With rSCAN, we obtain for the Au_{Sn} defect (next to 3 S and 3 Se) in Pb3 S4 Se2 Sn3 (space group P1̄, #2) (1 out of 9) (remark: doubtful: it includes the strain energy of another functional's geometry) a ΔE_sub of 1.08 eV. With PET-OMAD-S (machine-learned potential), we obtain for the neutral Va_{Al} defect (next to 8 Ag and 4 Al) in Ag5 Al3 (space group Cm, #8) (in the silver-rich limit, using a cell of 32 atoms) an E_f of 0.71 eV. Calculations on Ba1 S4 Ti1 (space group C2/c, #15) with r²SCAN yield an E_form of -1.55 eV/atom. Calculations on a neutral Rh vacancy (5-fold site) in La2Rh3AlSi4 (space group P-4m2) (30-atom cell, from the pure elements) with PBEsol yield an E_f of 2.27 eV. With LDA+U, we obtain for HNiOCl (space group Cm) a largest on-site spin moment of 1.674 Bohr magnetons. With PET-MAD-S 1.6 (machine-learned potential), we obtain for F6 Ge1 Sr1 (space group Fm3̄m, #225) a bulk modulus B0 of 55 GPa. Calculations on the (001) Ge2 N1 Y4 surface (space group I4/mmm, #139) (22.6 Å thin film) with r²SCAN yield a mean nearest-neighbor separation of 2.578 angstrom, a film thickness measured between the outermost atomic centers of 20.29 angstrom and a shortest interatomic contact of 2.287 angstrom. Calculations on Te (space group C2) with optB88-vdW (remark: doubtful: the gap is so narrow that the bands may be crossed or inverted) yield a computed bandgap energy of 0.11 eV. Experimentally, Te (P3121) has a band gap of 0.34 eV (300 K).